formula  system  theory  remark  result
YAG (YAG)  Ta incorporated on the Y sublattice  r²SCAN with HSE06 band edges  spin-orbit coupling matters here, and is left out; less sure for a partly filled d or f shell; the host's gap may be too narrow  ε(+2/+1) − Ev 3.56 eV; Ec − ε(+2/+1) 2.69 eV; ε(+1/0) − Ev 4.99 eV; Ec − ε(+1/0) 1.27 eV
splitting of chemisorbed CH2CH into adsorbed CH2C and a hydrogen adatom on Si-terminated NbSi2(10-12)  -  optB88-vdW//rev-vdW-DF2  the same calculation in rev-vdW-DF2 missed its lab check; the barrier may be far too high, as the path may not begin at the reactant's lowest pose  barrier height from the adsorbed reactant to the transition state 0.80 eV
Si28B6P4O75 glass (a borophosphosilicate with Si, B and P in the atomic proportions 14:3:2)  one Ne atom  transition-state theory on PBE0-D3(BJ) on r²SCAN+rVV10 geometries  not checked against measurements; the glass is a bond-switching model; uncertain by an order of magnitude or more; a real film may be far more permeable; in some cells the top is approximate, as no saddle converged  decadic logarithm of the gas permeability coefficient in mol/(m s Pa), low-concentration limit, 25 °C, median of 5 model cells -20.1; decadic logarithm of the gas permeability coefficient in mol/(m s Pa), low-concentration limit, 200 °C, median of 5 model cells -17.6; decadic logarithm of the gas permeability coefficient in mol/(m s Pa), low-concentration limit, 400 °C, median of 5 model cells -16.3; decadic logarithm of the gas permeability coefficient in mol/(m s Pa), low-concentration limit, 900 °C, median of 5 model cells -15.1
formation of the Zn(O2CH)⁺/O2CH⁻ ion pair in electron collisions with free Zn(O2CH)2 molecules  -  CCSD(T)//ωB97X-D3(BJ)  not checked against measurements  0 K thermochemical limit for the reaction 9.46 eV